Calculations on KFePdO4 in P2/m with r²SCAN+U yield an electron mass parallel to the a-axis of 1.5 m0, an electron effective mass along [010] of 1.6 m0 and an electron effective mass perpendicular to the ab plane of 20 m0.